Simulation summary

crystal, space group, case, theory, adsorption energy of F by r2SCAN [eV]
NbSi, "Cmcm, no. 63", "(111)-oriented surface, slab: large", r2SCAN, -1.17
NiTe14Zr7, "P-3, no. 147", "(10-10)-oriented surface, slab: large", r2SCAN, -1.55
CuPd3, "P2/m, no. 10", "(001)-oriented surface, slab: large", r2SCAN, 0.51
Al8Fe5, "R-3m, no. 166", "(10-113)-oriented surface, slab: large", r2SCAN, -1.59
Al6Au2Co5, "R-3m, no. 166", (0001)-oriented surface, r2SCAN, -0.53
AuFe2, "I4/mmm, no. 139", (001)-oriented surface, r2SCAN, 0.47
L10 FePt, "P4/mmm, no. 123", (101)-oriented surface, r2SCAN, -0.99
CuPd2, "P6_3/mmc, no. 194", "(0001)-oriented surface, slab: large", r2SCAN, 0.66